Calculated properties

## diamond-cubic germanium, substitutional As atom complexed with a substitutional Al atom (As_Ge–Al_Ge), C_3v configuration in the 0 charge state, lattice constants fixed at measured values
DFT (PBEsol) results
average Al–Ge bond length (3 bonds of the defect Al, 64-site supercell, single k-point): 2.443 angstrom